DFT-r2SCAN gives VScYAsO8 (I-4m2, tetragonal) a heat of formation of -2.89 eV per atom.

optB88-vdW predicts that Ag2SiTe3 (P21/c, monoclinic) (remark: doubtful: it includes the strain energy of another functional's geometry) has a heat of formation of 0.02 eV per atom.